Crystal, Case, Functional, Remark, "Local magnetic moment on the Re atom in charge state +1, within its PAW sphere [Bohr magnetons]"
alpha-Ga2O3, Re(Ga) defect, r2SCAN, the spin is unsure, 2.50